Calculated properties

We ran r²SCAN+U on monoclinic ilvaite CaFe3Si2O9H and found that its minimum hydrogen–oxygen bond distance d_min is 0.99 Å, its minimum silicon–oxygen bond distance d_min is 1.60 Å, its minimum iron–oxygen bond distance d_min is 1.96 Å and its minimum calcium–oxygen bond distance d_min is 2.30 Å.